Simulation summary

crystal	case	method	remark	result
Sn substituting for Ni at the Σ9 (221)[1-10] symmetric tilt grain boundary in CsCl-type NiAl	substituting for Ni 2.7 Å from the boundary plane, one solute atom per 0.74 nm²	DFT (r2SCAN)	not checked against measurements	segregation energy from a substitutional site in bulk NiAl (negative if bound) -1.18 eV
Cu substituting for Al at the coincidence interface of NiAl(110) with bcc Ta(110)	one solute atom per 0.70 nm², matched at 2:3 surface cells, rotated by 0°, Ta strained by 0.1% and 0.1%	DFT (PBEsol)	not checked against measurements; an idealized interface, with no sites tried inside the Ta	segregation energy from a substitutional site in bulk NiAl (negative if bound) (most stable site) -0.11 eV
chlorine substituting for aluminum at the coincidence interface of NiAl(110) with two graphene layers	one solute atom per 1.04 nm², matched at 9:20 surface cells, rotated by 30°, graphene strained by 0.8% and -1.2%	RPBE+D4	not checked against measurements; an idealized interface, with no sites tried inside the graphene; the solute relaxes over 1 Å off that site	segregation energy from a substitutional site in bulk NiAl (negative if bound) (most stable site) -3.24 eV